First-principles data

## hexagonal MnBi(10-10) on top of FeB-type ZrGe(010)
r²SCAN+rVV10 results
separation work: 1.60 J m⁻²
minimum interfacial distance: 2.57 Å
V_CPD: 0.68 eV

## Pm-3m NbIr3(100) on Fd-3m PrMg2(100)
r²SCAN+rVV10 results
separation work: 4.06 J m⁻²
minimum interfacial distance: 2.57 Å
V_CPD: 1.77 eV

## trigonal MgAl2C2(10-11) on top of cubic AlP(110)
r²SCAN+rVV10 results
separation work: 0.87 J m⁻²
minimum interfacial distance: 2.07 Å
interface dipole (ID): -1.48 eV

## interface between Sc(0001) and rock salt-type KBr(110)
r²SCAN+rVV10 with HSE06 band edges results
Schottky barrier Φ_n: 0.74 eV